At the r²SCAN on HSE06 geometries level, F on O's site next to Nb on Hf's site in monoclinic HfO2 [P21/c] (charge -1, spin 1/2, on the O site with 3 Hf at a mean 2.08 Å, about C1 symmetry, nucleus: O with 3 Hf at 2.12 to 2.20 Å and 1 Nb at 2.28 Å, 2.28 Å from the atom with the most spin) (remark: this charge is never the stable one) shows a ¹⁷O quadrupole coupling constant of -0.93 MHz and a spin-up minus spin-down electron count in the atom's Voronoi cell of 0.045 electrons.